Computed values

## InGaZnO4 in a low-density amorphous state at 4.75 g/cm³, O atom (bonded to 2 In, 1 Ga and 1 Zn; 2.66 Å from the defect) at an O vacancy (charge +2; the missing O was bonded to 3 In and 1 Ga; nearest metals In at 2.0 Å, Ga at 2.2 Å, In at 2.4 Å, In at 2.8 Å and Zn at 3.5 Å)
DFT-r2SCAN results
remark: such values missed their lab check; a learned potential made the glass
C_Q(¹⁷O): -1.74 MHz
quadrupolar asymmetry parameter η_Q: 0.83